Simulation summary

r2SCAN+rVV10 gives the band of the O-H stretch of weakly hydrogen-bonded OH bonded to two Hf (one mode per cell) at the reacting site after the step O-H* + HfI4 → O-HfI3* + HI on hydroxylated (-111) surface of monoclinic HfO₂ with 2.3 terminal OH/nm² and 2.3 bridging OH/nm² (cell area 1.3 nm²) (remark: the product may have lower forms) a mean length of the bonds involved in the stretch of 0.973 Å, a longitudinal interatomic force constant (Cartesian IFC) of the bond of 44.0 eV/Å² and a H-bond contact distance between H and I of 2.70 Å.
RPBE-D3//r2SCAN+rVV10 gives SiH₂Cl₂ adsorption on OH- and H-covered Ge(100)-2×1, one OH and one H per dimer, all OH on the same side of the row (coverage 0.78 per nm², reacted: split into SiOH2Cl2 (with OH from the surface, unbound) and H (on Ge), 1 Si-H bond opened) (remark: not checked against measurements; other products may be lower) a reaction energy for chemisorption from the gas, with reaction at the surface (negative = exothermic) of -1.37 eV.
r2SCAN + Boltzmann transport with a constant mean free path gives the rubidium copper selenide RbCu₄Se₃ (space group P4/mmm, No. 123) (crystal structure from r2SCAN) (remark: not checked against measurements) a transverse Lorentz-force magnetoresistance Δρ/ρ (mean over three axes, B × MFP = 100 T nm) of 0.79 %, a transverse Lorentz-force magnetoresistance Δρ/ρ (mean over three axes, B × MFP = 1000 T nm) of 34 %, a longitudinal orbital MR ratio [ρ(B) − ρ(0)]/ρ(0) at Bℓ = 100 T nm, three-axis mean of 0.24 % and a longitudinal orbital MR ratio [ρ(B) − ρ(0)]/ρ(0) at Bℓ = 1000 T nm, three-axis mean of 3.3 %.
PBEsol on r2SCAN geometries predicts that an extra Cu atom in amorphous Al2SiO5 (charge +2, Fermi level at mid-gap, mean over cells' lowest sites) (remark: not checked against measurements; a learned potential made the glass) has a solution energy relative to bulk Cu of 2.96 eV and a solution energy referenced to the isolated Cu atom of -1.11 eV.
r2SCAN+rVV10 gives (cyclopentadienyl)tris(dimethylamido)hafnium adsorbed on a full inhibitor layer of 3-hexyne (bound by hexyne → C6H9* + ½ H2; 3.4 per nm²), less one molecule per cell, on W(110) (clean surface) (1.48 nm² supercell) (remark: not checked against measurements) an adsorption energy of the intact molecule, negative when bound of -1.42 eV.
RPBE on rescaled r2SCAN geometries predicts that a freestanding 0.46 nm (111) film of trimolybdenum silicide (space group Pm-3n, No. 223) (7 atomic layers thick, Si-terminated top and bottom, current in the [1-21] direction at 300 K) (remark: not checked against measurements) has a width-normalized ballistic conductance of 1.87 G₀/nm, an area-specific ballistic conductance G_bal/A of 0.313 ×10¹⁵ S/m², a per-area ballistic conductance ratio (G/A)/(G/A)_bulk of 0.403 and a bulk-normalized conductivity (CRTA, same τ as bulk) of 0.101.
ωB97X-D3(BJ) predicts that gaseous WF4Cl⁻ (triplet, anion of: chlorotetrafluorotungsten) has a maximum F-W-F angle of 120 degrees.
r2SCAN on r2SCAN+rVV10 geometries gives a C atom (in C2H6In; bonded to 3 H and In; one of 2 alike) of reacted InMe3 (split into C2H6ClIn (with Cl from the slab, with no bond to the surface) and CH3 (on Si)) on fully Cl-covered Si(111) (one terminal Cl per top Si) (adsorbed at an areal density of 0.87/nm²) (remark: other products may be lower) a ground-state q_Bader(C) of -0.41 e, an atoms-in-molecules (AIM) charge on C with the core vacancy present and its charge counted of -1.20 e and a Bader electron gain ΔN of the adsorbate in response to core ionization (overestimates the transferred charge) of 0.16.
r2SCAN+rVV10 gives MoCl5 adsorbed on dried amorphous SiO2, with strained, exposed Si and 1.4 free OH per nm² (coverage 0.69 per nm², intact) (remark: one small patch, and a learned potential made the glass; the surface is metastable, as it has a lower form; at best metastable, as a reacted form is lower in r2SCAN+rVV10) an energy cost of deforming the surface to its adsorbed geometry of 1.31 eV, a deformation energy of the adsorbate of 0.77 eV, an interaction energy of the deformed adsorbate and surface of -3.04 eV, a non-local van der Waals contribution to the adsorption energy of -0.51 eV, a ΔZPE of adsorption of 0.04 eV and a highest harmonic wavenumber of the adsorbate of 417 1/cm.
transition-state theory on rev-vdW-DF2//r2SCAN+rVV10 predicts that the reaction Ga (second layer) + Si (top layer) → Ga (top layer) + Si (second layer) (direct exchange between the top two layers; the two bonded atoms swap places directly, with no adatom or vacancy to help) on clean Si(001)-2×1 (2.36 nm² cell) (remark: not checked against measurements; a bare dimer is flat rather than buckled in some state; its electronic state is in doubt) has a log10 k (k in s⁻¹) at 400 °C of 5.8, a log10 k (k in s⁻¹) at 600 °C of 7.5, a log10 k (k in s⁻¹) at 800 °C of 8.6 and a log10 k (k in s⁻¹) at 1000 °C of 9.4.
r2SCAN meta-GGA predicts that amorphous InGaZnO4 (cooled at 3 K/ps) (remark: a learned potential made the glass) has an average coordination number of O of 3.52.
HSE06 on r2SCAN geometries gives an O atom (bonded to 2 Ga and 1 Zn; 3.75 Å from the defect) at interstitial H (charge -1; as a hydroxyl; nearest metals Ga at 2.4 Å, Zn at 2.5 Å, Zn at 2.5 Å, Zn at 2.6 Å and Zn at 3.0 Å) in Ga-Zn-O in the amorphous phase (Ga:Zn at. ratio 1:5) (remark: such values missed their lab check; a learned potential made the glass; it may ionize in a larger cell; metals trap two of the electrons, and in HSE06 such forms are almost never as stable as charge +1; includes a lasting rearrangement of the glass) a ¹⁷O quadrupolar coupling constant C_Q of 5.11 MHz.
rev-vdW-DF2 predicts that Ti(cyclo[CCHCHCHCH]) adsorbed on Si-terminated TiSi(210) (axes b < c < a) (remark: this method missed its lab check) has a reaction energy of formation from solid titanium, gaseous CH₄ and gaseous H₂ of 4.65 eV.
rev-vdW-DF2 on r2SCAN+rVV10 geometries gives one Cs atom on free-standing monolayer 1H-MoS2 with two S vacancies, one in each face and as close as they can be (remark: not checked against measurements; assumes that the spin changes freely) a permeation barrier across the sheet, referenced to the landing site of 8.78 eV.
rev-vdW-DF2 gives the reaction Al(CH3)I2* → Al(CH3)I* + I* on Al/Sc-terminated Al3Sc(111) (remark: this method missed its lab check) an energy barrier for the surface reaction from the adsorbed initial state of 0.04 eV and a transition-state energy referenced to the vapor-phase reactant of -2.18 eV.
LDA on r2SCAN+rVV10 geometries gives a free-standing (001) film of 6 cation layers cut from non-polar orthorhombic (Pbcn) ZrO2 (indexed on a 5.0 × 5.6 × 5.2 Å cell, with 1 H2O taken up on each face per 28 Å² cell) (remark: not checked against measurements; the Pbcn crystal isn't quite a minimum; it may have no barrier to the lower form; sensitive to the arrangement of H; only metastable) a magnitude of the vacuum-level step across the film of 0.00 eV.
rev-vdW-DF2 gives Si2H6 adsorbed on Mo(110) precovered with 7.1 F per nm² (1.12 nm² cell) (remark: this method missed its lab check on clean surfaces; the layer rearranges into a higher form than its reference, and a lower one may exist; an adsorbate has partly split; an adsorbed state may be short-lived; it may split as it lands) an adsorption energy ΔE_ads (exothermic negative) of -2.46 eV.
HISS gives a Si vacancy near the interface of SiO2 on the polar faces of 4H-SiC (model 4) (3.8 Å beneath the SiO₂-covered (000-1) C face of 4H-SiC, interface 2, site coordinated to 4 C) (remark: one site in one model; shallow levels aren't counted; the defect moves or rebonds away from this site) a favored charge state with the Fermi energy at the 4H-SiC VBM of 2 e and a thermodynamically stable charge state with the Fermi level at the 4H-SiC CBM of -3 e.
rev-vdW-DF2 gives the reaction Mo(N(CH3)2)3(NH3)* → Mo(N(CH3)2)3* + NH3* on Mo/N-terminated β-Mo2N(001) (remark: this method puts whole depositions too far uphill; the program warned about an electronic state) a ΔE of reaction with adsorbates at infinite separation of -1.09 eV.
DFT (PBEsol) gives interstitial F atom at the (211) twin interface of MoSi₂ (C11b) (solute coverage of one atom per 0.85 nm²) (remark: not checked against measurements) a ground-state-site segregation energy from an interstitial site in bulk MoSi₂ (negative if energetically favourable) of -3.12 eV.
r2SCAN on r2SCAN+rVV10 geometries gives a surface N atom (bonded to 2 Si, and to C of the adsorbate; 0.3 Å below the adsorbate-free surface's top heavy atom; one of 3 alike) beside intact adsorbed pyridine on pristine β-Si₃N₄(0001) (adsorbed at an areal density of 0.67/nm²) (remark: the surface is metastable, as it has a lower form) a ground-state q_Bader(N) of -1.88 e, an atoms-in-molecules (AIM) charge on N with the core vacancy present and its charge counted of -1.50 e and an initial-state N 1s CLS range over like atoms (max − min) of 0.16 eV.
HSE06 hybrid DFT gives gallium-doped Hf₀.₅Zr₀.₅O₂, monoclinic P21/c polymorph, 12.5% cation-site substitution, 3.12% of O sites vacant as compensation (zero pressure, one Hf₁₄Zr₁₄Ga₄O₆₂ SQS) (remark: not checked against measurements) a direction-averaged optical permittivity of 4.28.
a collision-limit estimate on ωB97M(2)//PBE0-D3(BJ) predicts that the gas-phase reaction [InCl2(SH)]2 → 2 InCl2(SH) (remark: not checked against measurements) has an upper-bound log10 k(p→∞) at 200 °C, with k in s⁻¹ of 4.3, an upper-bound log10 k(p→∞) at 300 °C, with k in s⁻¹ of 7.1 and an upper-bound log10 k(p→∞) at 400 °C, with k in s⁻¹ of 9.0.
HSE06 on r2SCAN geometries predicts that an O atom (bonded to 3 In and 1 Zn; 2.77 Å from the defect) at an O vacancy (charge +2; the missing O was bonded to 3 In and 1 Ga; nearest metals In at 2.1 Å, In at 2.5 Å, In at 2.5 Å, Ga at 2.8 Å and Ga at 3.7 Å) in amorphous In-Ga-Zn oxide (In:Ga:Zn = 3:2:1) (remark: such values missed their lab check; a learned potential made the glass) has a ¹⁷O quadrupolar coupling constant C_Q of 2.85 MHz.